Q: What does r2SCAN give for BaIr2GeSi [P4/nmm]?
A: The shear elastic modulus is 56 GPa and the modulus of elasticity is 136 GPa.

Q: What does r2SCAN give for CaAu2Al2 [P4/nmm]?
A: The shear elastic modulus is 29 GPa and the modulus of elasticity is 78 GPa.